Calculated properties

## LaCu5Sn (space group Pnma), (011) surface
r2SCAN results
work function Φ: 3.77 eV

## Y2Ni2In (space group Cmmm), (111) surface, no spin
PBEsol results
work function Φ: 3.64 eV

## orthorhombic Ti4AlN2 (titanium aluminum nitride) (space group No. 63), (023) face
r2SCAN results
work function Φ: 3.61 eV

## orthorhombic Mn3FeGe2 (manganese iron germanide) (space group No. 38), (010) face
r2SCAN results
work function Φ: 4.30 eV